We ran r²SCAN on Tl2Zn3Mo6O16 (R-3m) and found that its bulk modulus is 55 GPa.
We ran HSE06+D3 on CsSrSb (Pnma) and found that its theoretical least direct gap is 2.20 eV, its theoretical band gap with spin-orbit coupling is 2.08 eV, its density is 4.60 g/cm³ and its energy above competing phases is -30 meV/atom.
We ran r²SCAN on the calcium protactinium nitride Ca₂PaN₃ (C2/c) and found that its density is 6.36 g/cm³, its energy above competing phases is -117 meV/atom and its cohesive energy is 5.83 eV/atom.
When the strontium iridium oxide Sr₃IrO₆ (Pa-3) is calculated with r2SCAN+rVV10, the density is 6.08 g/cm³, the energy above competing phases is 101 meV/atom and the cohesive energy is 5.31 eV/atom.
We ran r2SCAN+rVV10 on As₄Br₂F₄Ir₄Sr₅ (I4/mmm) and found that its volume is 19.5 Å³ per atom.
When the Ag₂HgS₃SnTe (11-1) surface (Cm) is calculated with r2SCAN+rVV10 (remark: perhaps lowered by a distortion), the surface energy is 0.43 J/m².
When MgNi2Ga (Fm-3m) is calculated with r²SCAN, the volume is 12.5 Å³ per atom.
We ran r2SCAN+rVV10 on CClPa₂ (R-3m) (remark: with spin-orbit coupling) and found that its energy above competing phases is 35 meV/atom.
We ran r²SCAN on the zinc indium gallium sulfide Zn₄In₅Ga₃S₁₆ (R-3m) and found that its theoretical band gap is 1.76 eV.
We ran r²SCAN on CaRhO3 (Pnma) and found that its theoretical band gap is 0.00 eV.
We ran an optimally tuned hybrid with spin-orbit coupling on Ba₄HfO₁₂Pt₂Ti (R-3m) and found that its theoretical band gap is 2.99 eV.
We ran r²SCAN on a (001)-oriented surface of nickel zinc nitride Ni₂₆Zn₈N₉ (Amm2) and found that its adsorption energy of COOH by r2SCAN is -0.94 eV, its adsorption energy of HCOO by r2SCAN is -0.93 eV and its adsorption energy of COOH less that of HCOO by r2SCAN is -0.01 eV.
When Nb4ZnC3 (P63/mmc) is calculated with r²SCAN, the shear modulus is 144 GPa and the Young's modulus is 354 GPa.
When ScGaS3 (Cmc21) is calculated with r²SCAN, the shear modulus is 17 GPa and the Young's modulus is 42 GPa.
We ran r²SCAN on the AlGeRu₂Si (001) surface (P4/mmm) (slab: large) and found that its adsorption energy of H by r2SCAN is -0.46 eV.
We ran r²SCAN on Ca8Ge11MoO32 (C2) and found that its shear modulus is 61 GPa and its Young's modulus is 161 GPa.